DFT results

When Mn3WO6 (R-3) is calculated with r2SCAN+U, the minimum optical vibrational frequency is 75 cm-1.

When FeZrSbO6 (P312) is calculated with r2SCAN meta-GGA, the minimum optical vibrational frequency is 119 cm-1.

We ran r2SCAN+U on FeTiO3 (Cc) and found that its minimum optical vibrational frequency is 170 cm-1.

We ran r2SCAN+U on Ca2NiWO6 (P21/c) and found that its minimum optical vibrational frequency is 88 cm-1.

When β-VTeO4 (P21/c) is calculated with r2SCAN+U, the minimum optical vibrational frequency is 56 cm-1.

We ran r2SCAN+U on Gd2Mo3O12 (C2/c) and found that its minimum optical vibrational frequency is 48 cm-1.

When YInSe3 (Pnma) is calculated with r2SCAN+rVV10, the minimum optical vibrational frequency is 46 cm-1 and the highest phonon frequency at Γ with the non-analytical term correction is 222 cm-1.

We ran r2SCAN meta-GGA on KV3O7 (C2/m) and found that its minimum optical vibrational frequency is 86 cm-1.

We ran r2SCAN+U on CrTi2O5 (P-1) and found that its minimum optical vibrational frequency is 169 cm-1.

When VO (Pmmn) is calculated with r2SCAN+U, the minimum optical vibrational frequency is 197 cm-1.

We ran r2SCAN meta-GGA on RbO3 (P21/c) and found that its minimum optical vibrational frequency is 44 cm-1.

We ran r2SCAN meta-GGA on YNi4Ge2 (Pnma) and found that its minimum optical vibrational frequency is 32 cm-1, its ω_max(Γ) without LO-TO splitting is 285 cm-1 and its Y vibrational wavenumber (in phase with its own images) is 156.9 cm-1.